Calculated properties

monoclinic Ge2LaO6Tl [C2/c] | DFT-r2SCAN | net magnetic moment 0.0 μB/atom
Ca3TeO6 [R3] | DFT-r2SCAN | density 4.27 g/cm³ | energy above competing phases 32 meV/atom | cohesive energy 5.14 eV/atom
HfW2N4 [Pnnm] | DFT-r2SCAN | net magnetic moment 0.0 μB/atom
trigonal PdPt5 [P-3m1] | DFT-r2SCAN (remark: the magnetic order is undecided) | net magnetic moment 0.3 μB/atom
monoclinic Be8PdTe32Zn23 [C2] | HSEsol | formation energy -0.5 eV/atom
tetragonal CdF6Sr2 [I4/mmm] | r2SCAN+rVV10 | bulk modulus 89 GPa
cubic Co16Mn7OsSi8 [Fm-3m] | DFT-r2SCAN | largest atomic moment 3.18 μB | magnetisation 1.35 T | size of the spin polarisation at Fermi level 100 % | lead of parallel spins over the best other order 50 meV per magnetic atom
orthorhombic AlCa [Cmcm] | DFT-r2SCAN | volume 27 Å³/atom
monoclinic InO8V3 [P21/m] | DFT-r2SCAN | bulk modulus 24 GPa
orthorhombic AsPrS [Pnma] | r2SCAN+rVV10 | density 5.93 g/cm³ | energy above competing phases -99 meV/atom | states at Fermi level 0.01 per eV per atom
ScMn2Co2Ni2SnSb2 [I-4m2] | DFT-r2SCAN (remark: the magnetic order is undecided) | largest atomic moment 3.70 μB | magnetisation 0.00 T | size of the spin polarisation at Fermi level 0.00 % | lead of parallel spins over the best other order 0.0 meV per magnetic atom
monoclinic B4Ti [C2/m], (001) surface | DFT-r2SCAN | surface energy 2.1 J/m2